We ran HISS on a slab cut parallel to the (10-11) plane of Fr2BiF6 (approximately 8 Å thick, indexed in the ordered unit cell, with Cl on the outermost F sites) and found that its density of states N(E) averaged over approximately EF ± 0.2 eV is 0.172 states/eV per atom.
When a (110)-oriented surface of Co7Pt3 (C2/m, no. 12) (14.0 Å thick layer) is calculated with DFT (PBEsol), the density of states N(E) averaged over approximately EF ± 0.2 eV is 1.206 states/eV per atom, the spin polarization ratio near the Fermi energy is -66.15 % and the largest local magnetic moment (spin contribution) is 1.940 μ_B.
We ran HSE06 hybrid DFT on ScZr5Zn4 (P4/mmm) and found that its density of states N(E) averaged over approximately EF ± 0.2 eV is 0.471 states/eV per atom.
We ran v2-sregTM on a (11-20)-oriented surface of BaSrPdAl (R3m, no. 160) (4.4 Å thick layer) (remark: doubtful) and found that its density of states N(E) averaged over approximately EF ± 0.2 eV is 0.859 states/eV per atom.
When Nb2CrRu (P4/mmm, no. 123) is calculated with r2SCAN+SOC, the density of states N(E) averaged over approximately EF ± 0.2 eV is 0.395 states/eV per atom.
When a (100)-oriented surface of HfCu2Si2 (I4/mmm, no. 139) (5.5 Å thick layer) is calculated with DFT (PBEsol) (remark: doubtful), the density of states N(E) averaged over approximately EF ± 0.2 eV is 0.298 states/eV per atom.
When a (10-10)-oriented surface of La3Pd6Zn2Al (P-3m1, no. 164) (14.7 Å thick layer) is calculated with HSE06 hybrid DFT, the density of states N(E) averaged over approximately EF ± 0.2 eV is 0.446 states/eV per atom.
We ran r2SCAN meta-GGA on Zr3NbPd2 (P4/mmm) and found that its density of states N(E) averaged over approximately EF ± 0.2 eV is 1.071 states/eV per atom.
When Zr2MoB6 (P6/mmm, no. 191) is calculated with SG4, the density of states N(E) averaged over approximately EF ± 0.2 eV is 0.415 states/eV per atom.
We ran r2SCAN meta-GGA on a (010)-oriented surface of Hf2TiN (Immm, no. 71) (10.2 Å thick layer) and found that its density of states N(E) averaged over approximately EF ± 0.2 eV is 0.639 states/eV per atom.
When the (100) surface of TiRhPtAu (I-4m2) (7.9 Å film) is calculated with HSE06 hybrid DFT, the density of states N(E) averaged over approximately EF ± 0.2 eV is 0.399 states/eV per atom.
We ran mBEEF on a slab cut parallel to the (010) plane of InPd4Sb3 (approximately 11 Å thick, indexed in the ordered unit cell, with As on the outermost Sb sites) and found that its density of states N(E) averaged over approximately EF ± 0.2 eV is 0.527 states/eV per atom.
We ran vdW-DF2 on a slab cut parallel to the (100) plane of Ca2AgIn (t_film ≈ 10 Å, surface ∥ parent {110}_cubic) (remark: doubtful) and found that its density of states N(E) averaged over approximately EF ± 0.2 eV is 0.718 states/eV per atom.
We ran r2SCAN meta-GGA on a (110)-oriented surface of RhAuCu2 (P4/mmm, no. 123) (3.9 Å thick layer) and found that its density of states N(E) averaged over approximately EF ± 0.2 eV is 1.300 states/eV per atom.
We ran DFT (PBEsol) on TaPd8 (I4/mmm, no. 139) and found that its density of states N(E) averaged over approximately EF ± 0.2 eV is 0.788 states/eV per atom, its G_VRH is 76.28 GPa, its E_Hill is 204.7 GPa, its second-order elastic constant C11 is 343.9 GPa, its second-order elastic constant C12 is 119.8 GPa and its second-order elastic constant C13 is 185.1 GPa.
We ran r2SCAN meta-GGA on a (010)-oriented surface of Ag2CuAl4 (Imm2, no. 44) (9.6 Å thick layer) (remark: doubtful) and found that its density of states N(E) averaged over approximately EF ± 0.2 eV is 0.383 states/eV per atom.
We ran HSE06 hybrid DFT on a (100)-oriented surface of SrCa2Zn2 (Cmmm, no. 65) (6.6 Å thick layer) (remark: doubtful) and found that its density of states N(E) averaged over approximately EF ± 0.2 eV is 0.677 states/eV per atom.
We ran r2SCAN meta-GGA on the (100) surface of La2AgSn2 (P4/mbm) (11.4 Å film) and found that its density of states N(E) averaged over approximately EF ± 0.2 eV is 0.670 states/eV per atom.
When a (100)-oriented surface of Au3Al2 (Pnma, no. 62) (17.9 Å thick layer) is calculated with r2SCAN meta-GGA, the density of states N(E) averaged over approximately EF ± 0.2 eV is 0.307 states/eV per atom.
When TaIr5 (Cmmm) is calculated with HSE06 hybrid DFT, the density of states N(E) averaged over approximately EF ± 0.2 eV is 0.401 states/eV per atom.
We ran BEEF-vdW on a slab cut parallel to the (100) plane of ScNiSn (thickness ~10 Å, Si replacing the outermost Sn atoms) and found that its density of states N(E) averaged over approximately EF ± 0.2 eV is 0.588 states/eV per atom.
We ran HSE06 hybrid DFT on the (100) surface of InAl8 (I4/mmm) (17.6 Å film) and found that its density of states N(E) averaged over approximately EF ± 0.2 eV is 0.365 states/eV per atom.
When a (001)-oriented surface of ZrAg4 (Immm, no. 71) (14.5 Å thick layer) is calculated with SCAN+rVV10, the density of states N(E) averaged over approximately EF ± 0.2 eV is 0.429 states/eV per atom.
We ran r2SCAN meta-GGA on a (001)-oriented surface of ZrInSn (Cmcm, no. 63) (4.2 Å thick layer) (remark: doubtful) and found that its density of states N(E) averaged over approximately EF ± 0.2 eV is 0.336 states/eV per atom.